DFT results

Ba6AuN3 [P21/m] by r2SCAN+rVV10 -> intraband plasma frequency 1.23 eV, RMS Fermi velocity 2.35 ×10⁵ m/s, interconnect figure of merit ρλ 83.2 ×10⁻¹⁶ Ω m², plasma frequency along the direction where it is lowest 0.58 eV, maximum plasma energy ħω_p 1.86 eV, resistivity × MFP along the best axis 39.0 ×10⁻¹⁶ Ω m²
Co8Ir [I4/mmm] by r²SCAN -> σ<sub>abs</sub>/V for a small spherical nanoparticle in water at λ = 400–700 nm 13 μm²/μm³, σ<sub>abs</sub>/V for a small spherical nanoparticle in water at λ = 700–1350 nm 3.9 μm²/μm³
Sc<sub>6</sub>Fe<sub>2</sub>Al [Immm] by r²SCAN -> intraband plasma frequency 1.56 eV, RMS Fermi velocity 1.65 ×10⁵ m/s, interconnect figure of merit ρλ 36.5 ×10⁻¹⁶ Ω m², plasma frequency along the direction where it is lowest 1.14 eV, maximum plasma energy ħω_p 1.84 eV, resistivity × MFP along the best axis 26.7 ×10⁻¹⁶ Ω m²
Ra4La2RuSbO12 [R-3m, #166] by r²SCAN -> magnetization M 0.00 μB per atom
CaSc2Au2 [P4/mbm] by r²SCAN -> partial DOS of Ca 3d states at E<sub>F</sub> per eV and Ca atom 0.56, partial DOS of Sc 3d states at E<sub>F</sub> per eV and Sc atom 1.18, partial DOS of Au 5d states at E<sub>F</sub> per eV and Au atom 0.055
Sc<sub>4</sub>PdAg<sub>2</sub>Ga [R-3m] by r²SCAN -> average volume of scandium atoms by Bader partitioning 11.8 Å3, average volume of palladium atoms by Bader partitioning 27.8 Å3, average volume of silver atoms by Bader partitioning 26.0 Å3, average volume of gallium atoms by Bader partitioning 26.1 Å3
Ca2LaN [P4/nmm] by r2SCAN+rVV10 -> real permittivity ε′ at 633 nm -6.3, imaginary part of the dielectric constant at a wavelength of 633 nm 5.0
LiPaCSe [R-3m] by r²SCAN -> calculated VBM–CBM gap 0.58 eV